DFT results

According to LDA, rutile-type TiO$_{2}$ ((101) film strained 50% of the way to the lattice of RhO2, space group P21/c, the ideal rutile cell's axes) (remark: the same calculation in PBEsol on the r2SCAN+rVV10 structure missed its lab check) has an optical permittivity along a of 7.55, an optical permittivity along b of 7.43 and an optical permittivity along c of 8.83. At the HSE06 ΔSCF on r²SCAN+rVV10 geometries level, a surface O atom (bonded to Si, and to Hf of the adsorbate; 0.4 Å below the adsorbate-free surface's top heavy atom) beside the adsorbed product of the step Hf-O-H* + SiMe3(NMe2) → Hf-O-SiMe3* + HNMe2 (earlier: HfCl4 binds at O-H and loses Cl as HCl, then H2O replaces the grafted group's Cl with OH, releasing HCl (three times)) on hydroxylated α-cristobalite SiO$_{2}$(101) (single silanols, 4.9 OH/nm²) (surface concentration Γ = 0.61 nm⁻²) (remark: its lab check passed, but had no case like this; the product may have lower forms) shows a core-level O 1s binding energy (from the vacuum level of the adsorbate-free surface, calibrated to one measured line) of 537.09 eV and a core-level O 1s binding-energy shift (relative to the substrate's own line) of -0.86 eV.